Computed values

When substitutional S on the O site complexed with substitutional Zr on the Hf site in monoclinic HfO₂ in No. 14 (charge 0, on the O site with 3 Hf at 2.04 to 2.14 Å, atom: S with 4 Hf at 2.37 to 3.18 Å, 1 Zr at 2.55 Å and 8 O at 2.68 to 3.00 Å, part of the defect) is calculated with r2SCAN ΔSCF (remark: such values missed their lab check, which had only other elements), the S 2p BE shift referenced to the sulfur-on-oxygen defect with charge 0 is 0.00 eV, the initial-state component of the S 2p XPS chemical shift, referenced to sulfur substituting for oxygen in the 0 charge state is 0.03 eV and the final-state relaxation contribution to the S 2p BE shift (reference: S on the O sublattice at charge 0) is -0.03 eV.